According to HSE06, zinc-blende InSb in F-43m has a calculated E_g of 0.41 eV. Measurements on it find a band gap of 0.18 eV (zincblende, 298 K).
According to PBEsol, the (110) surface of Au in Fm-3m (13.0 Å film) has a DOS within ~0.2 eV of E_F of 0.291 states/eV per atom.
According to optB88-vdW, the (11-20) surface of TiSiC2 in P63mc (8.0 Å film) has a calculated E_g of 0.92 eV.
According to SevenNet-0 (machine-learned potential), Ca3ZnF8 in Pm-3m, no. 221 has a mean atomic volume of 13.2 Å^3/atom.